Computed values

Calculations on a (001) slab of Sr2Cu9Al [No. 65] with r²SCAN (remark: on the SrCu2 side of (001), O next to Cu and Sr, H to Cu) yield a barrier to splitting adsorbed H2O in r2SCAN of 0.61 eV and a transition-state energy for splitting H2O in r2SCAN of -0.08 eV.
With r²SCAN, we obtain for CdIn4As4S [No. 160] an electronic permittivity by r2SCAN of 11.71.
Calculations on Ba3VO6 [No. 36] with r²SCAN yield a formation energy of -2.8 eV per atom.
With r2SCAN+rVV10, we obtain for cryolite-type Na3CuF6 an elongation of the equilibrium shape of 1.037, a flatness of the equilibrium shape of 1, a share of the equilibrium shape on its main form of face of 25 %, a mean surface energy of the equilibrium shape of 0.67 J/m², a formation energy of a 5 nm particle of -2.498 eV per atom and a sphericity of the equilibrium shape of 0.94.
Calculations on Li60Ta11PO60 [No. 12] with HSE yield a calculated band gap of 5.2 eV.
With GGA-PBEsol, we obtain for C14 Ti2Ni3Si a bulk modulus of 203 GPa.
Calculations on a (110) slab of AgMg2AlSe4 [No. 121] with r2SCAN+rVV10 yield a surface energy of 0.6 J/m².
With r2SCAN+rVV10, we obtain for stannite CuZn2InS4 a shear modulus of 31 GPa and a Young's modulus of 82 GPa.
Calculations on rock salt barium telluride [No. 225] with r2SCAN+rVV10 yield a formation energy of -2.1 eV per atom. In experiments on it, the formation enthalpy is -269.6 kJ/mol.
Calculations on a (012) slab of CaMgF4 [No. 14] with r²SCAN yield a surface energy of 0.7 J/m².
With r²SCAN, we obtain for double perovskite Sr2AlTaO6 [Fm-3m] (remark: with most of the surface rearranged) a mean surface energy of the equilibrium shape of 1.47 J/m², a flatness of the equilibrium shape of 1, an elongation of the equilibrium shape of 1, a sphericity of the equilibrium shape of 0.96 and a formation energy of a 5 nm particle of -3.237 eV per atom.
Calculations on a (10-12) slab of hcp scandium [No. 194] with r²SCAN yield a surface energy of 1.4 J/m².
Calculations on YTa3N6 [No. 11] (start: r²SCAN) with GW (G0W0 from r2SCAN) yield a calculated band gap of 0.9 eV.
With r²SCAN, we obtain for alpha-PbO2-type GeO2 [Pbcn] a magnetic moment of 0.0 μB per atom.
With r²SCAN, we obtain for Ru5Rh [No. 8] a calculated band gap of 0.0 eV.
Calculations on LaRhO3 (lanthanum rhodate) [No. 63] with r²SCAN yield a bulk modulus of 194 GPa.
With r²SCAN, we obtain for a (11-22) slab of Nd5Ge3O [No. 193] a work function of 2.9 eV.
Calculations on LaMoO5 [No. 14] with r²SCAN yield a density of 4.56 g/cm³, an energy above competing phases of 59 meV/atom and a cohesive energy of 6.03 eV/atom.
With RPBE, we obtain for a (100) slab of In5Se8 [No. 216] (remark: relaxed again to a volume 11% larger than its try's) an adsorption energy of H by RPBE of -0.50 eV.
Calculations on a neutral Cr vacancy in MgInCrO4 [Imma] with r²SCAN yield a change of the net moment by a vacancy of 1.48 μB.
Calculations on Ba7Sb3O2 [I4/mmm] with r²SCAN yield a volume of 35 Å³ per atom.
With r²SCAN, we obtain for Ti2TaC2 [No. 12] a density of 8.15 g/cm³, an energy above competing phases of 75 meV/atom, a cohesive energy of 7.31 eV/atom and a states at Fermi level of 0.38 per eV per atom.
With QSGW with the vertex, we obtain for ZnGa2SiAs4 [No. 121] a band gap by QSGW with the vertex of 1.94 eV and a least direct gap by QSGW with the vertex of 1.94 eV.
Calculations on interstitial Se in Hg2ZnSe3 [Cc] with the study of a defect (r2SCAN+rVV10, against HSE06's band edges) yield a defect's formation energy in mid-gap, under the growth that favours it of 1.57 eV and an interstitial's formation energy in mid-gap, from its element of 1.57 eV.